Calculated properties

PBEsol on HSE06 geometries run on h-BN [P63/mmc], B on N's site next to N on B's site, at the measured lattice, charge +1, spin 1/2, about Cs symmetry, nucleus: B with 2 N at 1.38 to 1.41 Å and 1 B at 1.69 Å, 2.41 Å from the atom with the most spin finished: ¹¹B isotropic HFCC = -5.28 MHz, axial part b of the boron-11 hyperfine tensor (where A∥ = a + 2b) = -1.62 MHz, nuclear quadrupole coupling constant of ¹¹B = 3.98 MHz, atomic spin population (Voronoi partitioning) = 0.027 electrons